DFT results

[G₀W₀@r2SCAN + r2SCAN relaxation energies] monoclinic hafnium dioxide, selenium atom occupying an oxygen lattice site (Se_O), 4e Wyckoff site with mixed coordination by hafnium (3) and oxygen (1), ⟨d⟩ = 2.19 Å over all neighbours (remark: the host's gap may be too narrow; the carriers probably lie mostly on the host's atoms; not converged with the cell's size; not checked against measurements): transition level above valence band (+2/0) = 2.35 eV
[hybrid DFT (HSE06)] β-silicon nitride (space group P63/m), palladium atom occupying a silicon lattice site (Pd_Si) (remark: less sure for a partly filled d or f shell; the host's gap may be too narrow): transition level above valence band (+1/0) = 0.38 eV, transition level below conduction band (+1/0) = 5.39 eV, transition level above valence band (0/-1) = 1.43 eV, transition level below conduction band (0/-1) = 4.34 eV, transition level above valence band (-1/-2) = 2.66 eV, transition level below conduction band (-1/-2) = 3.10 eV
[DFT (r2SCAN)] 4H-silicon carbide (space group P63mc), carbon divacancy (Va_C–Va_C), on two quasi-cubic C lattice sites, total spin moment 0 μB in the 0 charge state and 1 μB in the -1 charge state (remark: this method missed its lab check): transition level above valence band (0/-1) = 1.94 eV, transition level below conduction band (0/-1) = 0.67 eV